First-principles data

* monoclinic F₆KNa₂Zn (space group P2₁/c, no. 14): r2SCAN shortest Zn–F distance 1.84 Å, shortest Na–F distance 2.25 Å, shortest K–F distance 2.46 Å
* orthorhombic Al₅Pd₆Zr (space group Cmmm, no. 65): r2SCAN shortest Pd–Al distance 2.60 Å, shortest Zr–Pd distance 2.74 Å
* monoclinic Na₂Se₄SmTb (space group P2/m, no. 10): r²SCAN+rVV10 shortest Tb–Se distance 2.88 Å, shortest Sm–Se distance 2.91 Å, shortest Na–Se distance 2.99 Å
* tetragonal Ru₅Si₂SnY₂ (space group P4/mbm, no. 127): r2SCAN shortest Ru–Si distance 2.37 Å, shortest Ru–Sn distance 2.77 Å, shortest Y–Si distance 2.86 Å
* orthorhombic Cl₃INb (space group Immm, no. 71): r²SCAN+rVV10 shortest Nb–Cl distance 2.32 Å, shortest Nb–I distance 2.75 Å
* orthorhombic CaNaNbO₄ (space group Cmcm, no. 63): r2SCAN shortest Nb–O distance 1.83 Å, shortest Na–O distance 2.24 Å, shortest Ca–O distance 2.32 Å
* rhombohedral MgO₆Ti₃ (space group R-3, no. 148): r²SCAN+U shortest Ti–O distance 1.97 Å, shortest Mg–O distance 2.09 Å
* La3Fe2P2N3 (space group I4/mmm): r2SCAN shortest P–N distance 1.72 Å, shortest Fe–P distance 2.21 Å, shortest La–N distance 2.49 Å
* CsAuPaTe3 (space group Cmcm): r²SCAN+rVV10 shortest Au–Te distance 2.75 Å, shortest Pa–Te distance 3.08 Å, shortest Cs–Te distance 3.79 Å
* Ca2Ni3ZnP4 (space group P-4m2): r2SCAN shortest Ni–P distance 2.26 Å, shortest Zn–P distance 2.41 Å, shortest Ca–P distance 3.02 Å
* triclinic C₁₈H₁₅N₅O (space group P-1, no. 2): r²SCAN+rVV10 shortest H–O distance 0.99 Å, shortest H–N distance 1.05 Å, shortest C–H distance 1.08 Å, shortest C–N distance 1.33 Å, nearest-neighbour spacing d(C–C) 1.38 Å
* monoclinic Mo₇Ta₃ (space group C2/m, no. 12): r2SCAN nearest-neighbour spacing d(Mo–Mo) 2.75 Å, shortest Ta–Mo distance 2.76 Å
* tetragonal La₂NiPt₃Sb₄ (space group P-4m2, no. 115): r2SCAN shortest Pt–Sb distance 2.62 Å, shortest Ni–Sb distance 2.65 Å, shortest La–Ni distance 3.38 Å
* monoclinic CNa₂O₇PV (space group P2₁, no. 4): r²SCAN+U shortest C–O distance 1.25 Å, shortest P–O distance 1.53 Å, shortest V–O distance 1.95 Å, shortest Na–O distance 2.25 Å
* beta-Li3N (space group P63/mmc): r2SCAN shortest Li–N distance 2.03 Å
* monoclinic BiGaS₄Sr (space group P2₁/m, no. 11): r²SCAN+rVV10 shortest Ga–S distance 2.24 Å, shortest Bi–S distance 2.70 Å, shortest Sr–S distance 2.91 Å